Calculated properties

A Si atom (bonded to 2 O at 1.60 to 1.61 Å and 2 N at 1.73 to 1.86 Å; 2.2 Å from the defect's centre; 2.0 Å into the amorphous Si4O5N2 from the interface) at interstitial H (charge +1; at the interface) in a stack of Si₄O₅N₂ film on the Si(001) substrate was studied in r2SCAN ΔSCF on HSE06 geometries (remark: atoms' shifts narrowly missed their lab check; one small model of the interface; the frozen core made Si's shifts 12% too large in test molecules; includes this model's interface dipole), where its Si 2p core-level shift relative to the mean binding energy inside defect-free Si equals 4.48 eV.
Within DD-PBE0, a peroxide defect formed by hole self-trapping (charge state +2) in amorphous In-Ga-Zn-O (In:Ga:Zn = 2:1:1) (on atoms within a few Å of an O site at the VBM, initially bonded to Ga (1.84 Å), Zn (1.87 Å) and Zn (1.89 Å)) (remark: a learned potential made the glass; not checked against measurements, and a related check on crystals missed; one site in one model) is found to have an Ec − ε(+2/0) of 1.65 eV and an ε(+2/0) − Ev of 1.32 eV.
Within r2SCAN+rVV10//rev-vdW-DF2, NH adsorbed on Rh(211) (surface cell area 1.07 nm²) (remark: the slab's lower magnetic state isn't used) is found to have an average formation energy per adsorbate at a coverage of 0.9 nm⁻², relative to gas-phase NH₃ and H₂ of -0.25 eV, an average formation energy per adsorbate at a coverage of 3.7 nm⁻², relative to gas-phase NH₃ and H₂ of -0.20 eV, an average formation energy per adsorbate at a coverage of 5.6 nm⁻², relative to gas-phase NH₃ and H₂ of -0.14 eV, an average formation energy per adsorbate at a coverage of 7.5 nm⁻², relative to gas-phase NH₃ and H₂ of 0.02 eV, an average formation energy per adsorbate at a coverage of 9.4 nm⁻², relative to gas-phase NH₃ and H₂ of 0.17 eV and an average formation energy per adsorbate at a coverage of 11.2 nm⁻², relative to gas-phase NH₃ and H₂ of 0.30 eV.
a freestanding (100)-oriented monoclinic HfO₂ (P21/c) thin film with a thickness of 6 cation layers (with 1 adsorbed HF per face in a 27 Å² surface unit cell) was studied in r2SCAN+rVV10 (remark: not checked against measurements), where its bond length averaged over surface fluorine atoms attached to 1 cation equals 1.95 Å, its mean q_Bader of surface F bound to 1 cation equals -0.73 e, its mean surface M–(μ_2-O) bond distance equals 1.96 Å, its mean net Bader charge of surface O coordinated to 2 metal atoms equals -1.20 e, its mean surface M–(μ_4-O) bond distance equals 2.21 Å and its mean net Bader charge of surface O coordinated to 4 metal atoms equals -1.36 e.
ScGe in Cmcm ((100) top surface, current along [001], single crystal with fully diffuse surfaces) was studied in r2SCAN + a Boltzmann size-effect model (remark: not checked against measurements; its bulk resistivity comes from a calculation that missed its lab check), where its thin-film resistivity at 295 K and 5 nm thickness equals 14.4 μΩ cm, its thin-film resistivity at 295 K and 10 nm thickness equals 12.7 μΩ cm and its thin-film resistivity at 295 K and 20 nm thickness equals 11.8 μΩ cm.
Within r2SCAN+rVV10, the reaction Ru(chd)(CO)3 → C9H7O3Ru* + H* (by C-H scission, on the surface's metal atoms; Ru(chd)(CO)3 = tricarbonyl(1,3-cyclohexadiene)ruthenium) at a full inhibitor layer of butanethiol (bound by BuSH → C4H9S* + ½ H2; 5.6 per nm²) on bare (100) face of TiN (1.78 nm² supercell) (remark: not checked against measurements; from a constrained structure, not a true saddle; its electronic state is in doubt; the inhibitors move aside, over an unknown barrier; the reference layer relaxed to a lower form) is found to have an Ea from the adsorbed state of 5.52 eV.
Within r2SCAN+rVV10, an in-plane V_S–V_S divacancy in free-standing monolayer 1T-PtS₂ (remark: not checked against measurements) is found to have an E_form of the neutral defect relative to bulk α-S of 4.07 eV, an energy of formation when neutral, platinum-rich environment of 2.97 eV and an energy of formation when neutral, sulfur-rich environment of 4.07 eV.
Within r²SCAN, cubic tungsten (W) in Im3̄m, cubic (sheared along [001] on (110), cell otherwise free to relax) is found to have a minimum W–W distance at maximum stress among atoms that are neighbors in the unstrained crystal of 2.58 Å and a length of the longest original W–W bond at the stress maximum of 3.37 Å.
Within r2SCAN+rVV10, Pca2₁ Hf₀.₅Zr₀.₅O₂ with 18.8% La on cation sites, compensated by vacancies on 4.69% of O sites (fully relaxed, one Hf₁₃Zr₁₃La₆O₆₁ special quasirandom structure (SQS), single-domain, x_1 along the long axis and x_3 along P, with P referenced to fluorite) (remark: not checked against measurements; the polar phase is strongly distorted; functionals disagree widely) is found to have a piezoelectric coefficient d33 of 1.1 pm/V and a piezoelectric strain coefficient d33,f of a laterally clamped film, along c of -0.06 pm/V.
The reaction O-H* + Ru(EtCp)(dmpd) → O-Ru(EtCp)* + Hdmpd (Ru(EtCp)(dmpd) = (2,4-dimethylpentadienyl)(ethylcyclopentadienyl)ruthenium) at a full inhibitor layer of (dimethylamino)trimethylsilane (bound by SiMe3(NMe2) + H* → SiC3H9* + C2H7N; 0.7 per nm²) on methylated amorphous SiO2 (a model of SiOCH), with 2.8 Si-CH3 and 1.4 OH per nm² (1.45 nm² cell) was studied in ωB97M-V//r2SCAN+rVV10 (remark: not checked against measurements; one patch of a glass that a learned potential made; the slab may have a lower form), where its reaction energy from the separated reactants to the adsorbed products equals 0.05 eV and its reaction energy from the separated reactants to the separated products equals 1.60 eV.
An O atom (bonded to C, and to Ge of the surface; accepting an H bond from O) of intact adsorbed acetylacetone (enol) on adsorbate-free Ge(100) with buckled Ge-Ge dimers in a p(2×2) arrangement (coverage 0.78 × 10¹⁴ cm⁻²) was studied in r2SCAN on r2SCAN+rVV10 geometries, where its Bader atomic charge q(O) in the electronic ground state equals -1.22 e, its net Bader charge of the core-ionized oxygen atom, core-hole charge included equals -0.74 e and its number of electrons gained by the adsorbate on core-hole formation from Bader analysis, which overestimates the charge transfer equals 0.35.
the gas-phase dissociative electron attachment e⁻ + ZrCp2Me → ZrCp2 + CH3⁻ was studied in B2GP-PLYP-D3(BJ)//ωB97X-D3(BJ) (remark: not checked against measurements), where its 0 K thermochemical threshold energy equals 2.98 eV.